Calculated properties

Formula	Space group	System	Method	Result
orthorhombic Sc2S2Se	No. 71	-	DFT-HSE06	calculated minimum direct energy gap 2.603 eV
cubic CaPdAg4	No. 216	+1% biaxial (111) strain at constant perpendicular cell length	DFT-r2SCAN	frequency of the lowest Γ-point optical mode (negative values denote imaginary frequencies) 25.99 1/cm
tetragonal Pb4MgS3Se2	No. 107	-	DFT-PBEsol	frequency of the lowest Γ-point optical mode (negative values denote imaginary frequencies) 23.17 1/cm
rhombohedral Ga3Al2P4Sb	No. 160	-	DFT-r2SCAN	frequency of the lowest Γ-point optical mode (negative values denote imaginary frequencies) 44.54 1/cm